DFT results

Calculations on Sc<sub>11</sub>Ni<sub>4</sub>Cu<sub>9</sub> (P4/mmm) with r²SCAN+rVV10 yield a theoretical density of 5.70 g/cm^3, an energy above the convex hull of competing phases of 9 meV/atom, an atomisation energy per atom of 4.61 eV per atom and a D(E<sub>F</sub>) of 0.63 per eV per atom. Calculations on BaCaGe (Pnma) with r²SCAN yield a theoretical density of 4.15 g/cm^3, an energy above the convex hull of competing phases of -36 meV/atom and an atomisation energy per atom of 3.38 eV per atom. Calculations on Sc3GaO6 (Ia-3) with r²SCAN+rVV10 yield a theoretical density of 4.41 g/cm^3, an energy above the convex hull of competing phases of 46 meV/atom and an atomisation energy per atom of 6.71 eV per atom. With r²SCAN, we obtain for Au<sub>5</sub>ZnGa (Cm) a theoretical density of 15.83 g/cm^3, an energy above the convex hull of competing phases of 45 meV/atom, an atomisation energy per atom of 3.17 eV per atom and a D(E<sub>F</sub>) of 0.25 per eV per atom. With r²SCAN, we obtain for hexagonal close-packed Pt (nonmagnetic calculation) a theoretical density of 21.02 g/cm^3, an atomisation energy per atom of 5.62 eV per atom and a D(E<sub>F</sub>) of 1.564 per eV per atom. As measured, Pt (fcc, Fm-3m) has a density of 21.37 g/cm³ and a cohesive energy of 564 kJ/mol (0 K). Calculations on Ca<sub>2</sub>Rh<sub>5</sub>B<sub>4</sub> (Fmmm) with r²SCAN yield a theoretical density of 7.08 g/cm^3, an energy above the convex hull of competing phases of 4 meV/atom, an atomisation energy per atom of 5.80 eV per atom and a D(E<sub>F</sub>) of 0.38 per eV per atom. Calculations on BaPd<sub>5</sub>Sn<sub>3</sub> (Cmcm) (nonmagnetic calculation) with r²SCAN yield a theoretical density of 8.73 g/cm^3, an atomisation energy per atom of 4.23 eV per atom and a D(E<sub>F</sub>) of 0.39 per eV per atom. With r²SCAN+U+rVV10, we obtain for AgMg3Cr8F48 (P-1) a theoretical density of 3.48 g/cm^3 and an energy above the convex hull of competing phases of 7 meV/atom.